TiAl7 (space group Fm-3m), neutral Ti vacancy, 32-atom cell, Ti-rich / MACE-MPA-0 (machine-learned potential) / formation enthalpy 2.33 eV
Nb2Ni2GeSi (space group P4mm), neutral He interstitial, 24-atom cell, from the pure elements / SCAN+rVV10 (remark: doubtful: it includes the strain energy of another functional's geometry) / formation enthalpy 3.97 eV
SnPb2CaTe4 (space group P2/m, #10), point defect Sn_Te⁰ (next to 1 Ca, 3 Pb and 2 Sn), vs. pure elements, 32 atoms/cell / r²SCAN+rVV10 (remark: doubtful: it includes the strain energy of another functional's geometry) / formation enthalpy 2.41 eV
MoNbN2 (space group Pmma, #51), point defect V_Mo⁰, vs. pure elements, 32 atoms/cell / PET-OMAD-S (machine-learned potential) / formation enthalpy 1.44 eV
Sc3MgO (space group Pm-3m, #221), point defect Mg_Sc⁰, vs. pure elements, 40 atoms/cell / HSE06 (remark: doubtful: it includes the strain energy of another functional's geometry) / formation enthalpy 0.92 eV
Y8P3S4 (space group C2/m), neutral P vacancy (site 2 of 2), 30-atom cell, from the pure elements / r2SCAN / formation enthalpy 4.05 eV
Zr5N2 (space group P-1, #2), point defect V_Zr⁰ (site 1 of 3), nitrogen-rich, 28 atoms/cell / PBEsol / formation enthalpy 2.19 eV
CsSiTe3 (space group Cc, #9), point defect V_Cs⁰ (17-fold site), vs. pure elements, 40 atoms/cell / r²SCAN+rVV10+SOC (remark: doubtful: it includes the strain energy of another functional's geometry) / formation enthalpy 3.50 eV
AlZr4N3 (space group P6_3/mmc, #194), point defect Al_N⁰ (site 2 of 2), vs. pure elements, 48 atoms/cell / r²SCAN+SOC / formation enthalpy 7.11 eV
Li3BaNb4O12 (space group Im-3), neutral C interstitial, 40-atom cell, from the pure elements / r2SCAN / formation enthalpy 4.53 eV
V4CP2N (space group P-3m1, #164), point defect Vac_N⁰, vs. pure elements, 32 atoms/cell / mBEEF (remark: doubtful: it includes the strain energy of another functional's geometry) / formation enthalpy 1.36 eV
Eu2SO6 (space group C2/c, #15), point defect H_i⁰, vs. pure elements, 36 atoms/cell / MACE-MPA-0 (machine-learned potential) / formation enthalpy -1.33 eV
Rh2Mo (space group Cmcm, #63), point defect Mo_Rh⁰ (next to 4 Mo and 8 Rh), rhodium-rich, 36 atoms/cell / HSE06 (remark: doubtful: it includes the strain energy of another functional's geometry) / formation enthalpy 1.37 eV
CoRh2Mo (space group I4/mmm, #139), point defect V_Rh⁰, vs. pure elements, 32 atoms/cell / r2SCAN / formation enthalpy 2.76 eV
BiIn2Ag9 (space group P4/mmm, #123), point defect V_In⁰, vs. pure elements, 24 atoms/cell / HSE06 (remark: doubtful: it includes the strain energy of another functional's geometry) / formation enthalpy 1.02 eV
SnLaMg (space group P6_3/mmc, #194), point defect Mg_Sn⁰, vs. pure elements, 36 atoms/cell / r2SCAN / formation enthalpy 1.80 eV
Pb2SrO2Cl2 (space group C2/m, #12), point defect Pb_Sr⁰, vs. pure elements, 28 atoms/cell / PBEsol (remark: doubtful: it includes the strain energy of another functional's geometry) / formation enthalpy 3.83 eV
CuAg6Au5 (space group Immm, #71), point defect V_Ag⁰ (next to 4 Ag, 6 Au and 2 Cu), vs. pure elements, 36 atoms/cell / PBEsol / formation enthalpy 0.87 eV
Al9Cu2Pt4 (space group P-1, #2), point defect Al_Cu⁰, vs. pure elements, 30 atoms/cell / MACE-MPA-0 (machine-learned potential) / formation enthalpy 1.10 eV
Ga3AuV12 (space group Pmmm, #47), point defect Vac_V⁰ (site 3 of 5), vs. pure elements, 32 atoms/cell / PBEsol / formation enthalpy 2.04 eV
AlTi2LaO6 (space group Pmc2_1, #26), point defect V_Al⁰, vs. pure elements, 40 atoms/cell / r2SCAN / formation enthalpy -0.82 eV
Tl3Lu5 (space group P6_3/mcm, #193), point defect V_Tl⁰, thallium-rich, 32 atoms/cell / HSE06 (remark: doubtful: it includes the strain energy of another functional's geometry) / formation enthalpy 2.05 eV
cesium hexafluoroiridate(IV) (Cs2IrF6) (space group Fm-3m, #225), point defect V_Ir⁰, vs. pure elements, 36 atoms/cell / r²SCAN+D3(BJ) (remark: doubtful: it includes the strain energy of another functional's geometry) / formation enthalpy 8.38 eV
ZnCd2MgSe4 (space group P-42m, #111), point defect V_Mg⁰, vs. pure elements, 32 atoms/cell / PET-OMat-S+D3(BJ) (machine-learned potential) / formation enthalpy 4.45 eV